{"formula": "CsCd3Br7", "sg": "C2/m, No. 12", "xc": "r²SCAN+rVV10 shifted to the HSE06 gap", "n (λ = 589 nm, E at 38° to a)": 1.97, "refractive index at 589 nm at 30° to the c axis": 2.08, "nb(589 nm)": 2.10}
{"formula": "Li6FeO4", "sg": "P42/nmc, No. 137", "xc": "r²SCAN+U shifted to the HSE06 gap", "n⊥c (λ = 589 nm)": 1.76, "refractive index for 589 nm light polarised parallel to the c-axis": 1.79}
{"formula": "Ba3Mo2O9", "sg": "R-3c, No. 167", "xc": "r²SCAN shifted to the HSE06 gap", "n⊥c (λ = 589 nm)": 2.22, "refractive index for 589 nm light polarised parallel to the c-axis": 2.09}
{"formula": "BiCrGeO6", "sg": "P42nm, No. 102", "xc": "r²SCAN+U shifted to the HSE06 gap", "n⊥c (λ = 589 nm)": 2.34, "refractive index for 589 nm light polarised parallel to the c-axis": 2.48}
{"formula": "Na3BaSr2As2P", "sg": "Amm2", "xc": "r²SCAN+rVV10 shifted to the HSE06 gap", "a-axis refractive index at 589 nm": 3.30, "nb(589 nm)": 3.43, "refractive index for 589 nm light polarised parallel to the c-axis": 3.39}
{"formula": "Rb2CaHg2Se4", "sg": "C2/m", "xc": "r²SCAN+rVV10 shifted to the HSE06 gap", "refractive index at 589 nm at 10° to the c axis": 2.54, "nb(589 nm)": 2.85, "n (λ = 589 nm, E at 29° to a)": 2.87}
{"formula": "KAgCl4", "sg": "C2/c", "xc": "r²SCAN+rVV10 shifted to the HSE06 gap", "RI at 589 nm (almost normal to the bc plane)": 2.84, "refractive index at 589 nm at 8° to the c axis": 3.07, "nb(589 nm)": 3.60}
{"formula": "C18H16B2F8N4", "sg": "P-1, No. 2", "xc": "r²SCAN+rVV10 shifted to the HSE06 gap", "refractive index at 589 nm in a direction 29° from the b axis": 1.50, "refractive index at 589 nm at 50° to the c axis": 1.88, "n (λ = 589 nm, E at 24° to a)": 2.51}
{"formula": "RaFe2F7", "sg": "P-1, No. 2", "xc": "r²SCAN+U shifted to the HSE06 gap", "refractive index at 589 nm in a direction 44° from the b axis": 1.61, "n (λ = 589 nm, E at 51° to a)": 1.62, "n (λ = 589 nm, E at 40° to a)": 1.64}
{"formula": "KCuPO4", "sg": "P21, No. 4", "xc": "r²SCAN shifted to the HSE06 gap", "n (λ = 589 nm, E at 43° to a)": 1.65, "nb(589 nm)": 1.70, "refractive index at 589 nm at 40° to the c axis": 1.70}
{"formula": "ErMoB4", "sg": "Pbam", "xc": "r²SCAN shifted to the HSE06 gap", "a-axis refractive index at 589 nm": 3.69, "nb(589 nm)": 3.98, "refractive index for 589 nm light polarised parallel to the c-axis": 3.85}
{"formula": "SrAgO2", "sg": "C2/m, No. 12", "xc": "r²SCAN shifted to the HSE06 gap", "nb(589 nm)": 3.90, "refractive index at 589 nm at 9° to the c axis": 2.17, "RI at 589 nm (almost normal to the bc plane)": 2.88}
{"formula": "CsMgAcF6", "sg": "Imma, No. 74", "xc": "r²SCAN shifted to the HSE06 gap", "a-axis refractive index at 589 nm": 1.50, "nb(589 nm)": 1.49, "refractive index for 589 nm light polarised parallel to the c-axis": 1.48}
{"formula": "NaAg2IrCl6", "sg": "R-3", "xc": "r²SCAN shifted to the HSE06 gap", "n⊥c (λ = 589 nm)": 2.03, "refractive index for 589 nm light polarised parallel to the c-axis": 1.93}
{"formula": "K3Na2LiTeO6", "sg": "Cc, No. 9", "xc": "r²SCAN shifted to the HSE06 gap", "n (λ = 589 nm, E at 41° to a)": 1.68, "refractive index at 589 nm at 45° to the c axis": 1.70, "nb(589 nm)": 1.71}
{"formula": "TlCuZrF7", "sg": "Cmcm, No. 63", "xc": "r²SCAN shifted to the HSE06 gap", "a-axis refractive index at 589 nm": 1.63, "nb(589 nm)": 1.59, "refractive index for 589 nm light polarised parallel to the c-axis": 1.60}
{"formula": "CdAlNpO6", "sg": "P-31c, No. 163", "xc": "r²SCAN shifted to the HSE06 gap", "n⊥c (λ = 589 nm)": 2.36, "refractive index for 589 nm light polarised parallel to the c-axis": 2.15}
{"formula": "Ca2MnO3", "sg": "P-3m1, No. 164", "xc": "r²SCAN+U shifted to the HSE06 gap", "n⊥c (λ = 589 nm)": 1.93, "refractive index for 589 nm light polarised parallel to the c-axis": 1.92}
{"formula": "BaBiO2I", "sg": "Cmcm, No. 63", "xc": "r²SCAN shifted to the HSE06 gap", "a-axis refractive index at 589 nm": 2.17, "nb(589 nm)": 2.10, "refractive index for 589 nm light polarised parallel to the c-axis": 2.21}
{"formula": "Ta2FeNiSn2", "sg": "I-42d, No. 122", "xc": "r²SCAN shifted to the HSE06 gap", "n⊥c (λ = 589 nm)": 6.89, "refractive index for 589 nm light polarised parallel to the c-axis": 6.73}
{"formula": "SrY2PdO6", "sg": "P21/c", "xc": "r²SCAN shifted to the HSE06 gap", "n (λ = 589 nm, E at 10° to a)": 2.25, "refractive index at 589 nm at 44° to the c axis": 2.26, "nb(589 nm)": 2.26}
{"formula": "K3LaP2S8", "sg": "P21/c", "xc": "r²SCAN+rVV10 shifted to the HSE06 gap", "nb(589 nm)": 2.14, "refractive index at 589 nm at 27° to the c axis": 2.16, "n (λ = 589 nm, E at 26° to a)": 2.17}
{"formula": "C30H24CoN4O8", "sg": "P-1, No. 2", "xc": "r²SCAN+rVV10 shifted to the HSE06 gap", "n (λ = 589 nm, E at 52° to a)": 1.54, "refractive index at 589 nm at 50° to the c axis": 1.87, "refractive index at 589 nm in a direction 48° from the b axis": 2.08}
{"formula": "NaSbTeO6", "sg": "P-31c", "xc": "r²SCAN shifted to the HSE06 gap", "n⊥c (λ = 589 nm)": 1.83, "refractive index for 589 nm light polarised parallel to the c-axis": 1.75}